{"formula": "bare W(110) slab", "case": "reaction Mo(C6H6)2 → C12H11Mo* + H* (by C-H scission) at a full inhibitor layer of aniline (bound by aniline → C6H6N* + ½ H2; 2.0 per nm²), A = 1.48 nm², P = 10 Pa", "xc": "transition-state theory on r²SCAN+rVV10", "remark": "not checked against measurements; a spectator ligand has slipped on or left its metal; an unconfirmed saddle; other bonds change too; with estimated vibrations", "Arrhenius activation energy of the reaction from the adsorbed state at 250 °C [eV]": 0.92, "log10 of the frequency factor for reaction of the adsorbed molecule in s⁻¹ at 250 °C": 11.9, "log10 k_fwd (k_fwd in s⁻¹, adsorbed reactant) at 250 °C": 3.1, "log10(k_rev/s⁻¹) at 250 °C": 9.4}
{"formula": "hexagonal SiC (4H, P6₃mc) with 1.3×10²¹ As atoms/cm³ occupying 2.78% of the Si positions", "case": "neutral dopants periodically arranged on quasi-cubic sites (4 C neighbors, symmetry 3m), undoped lattice constants from r2SCAN, SOC omitted", "xc": "HSE06 on r²SCAN geometries", "remark": "not checked against measurements; another form is close in energy, and other methods may prefer it", "rms electron–impurity matrix element times supercell volume at momentum transfer 0.79 Å⁻¹, 0.40 eV from the band edge [eV Å³]": 21}
{"formula": "hydroxylated (-111) surface of monoclinic ZrO2, with 4.5 bridging OH groups per nm²", "case": "reaction O-H* + HfCp2Cl2 → O-Hf(C5H5)2Cl* + HCl (HfCp2Cl2 = dichlorobis(cyclopentadienyl)hafnium), cell footprint 1.33 nm²", "xc": "HSE06-D3(BJ)//r²SCAN+rVV10", "remark": "not checked against measurements", "net reaction energy with reactants and products at infinite separation [eV]": -0.97}
{"formula": "non-polar orthorhombic HfO2 (space group Pbcn) co-doped with 3.12 cat.% La and 3.12 cat.% Nb", "case": "stress-free, Hf30LaNbO64 SQS supercell, one configuration", "xc": "r²SCAN+rVV10", "remark": "not checked against measurements", "min(apc, bpc, cpc) [angstrom]": 4.924, "intermediate axis length of the pseudocubic unit cell [angstrom]": 5.212, "longest pseudocubic axis [angstrom]": 5.714}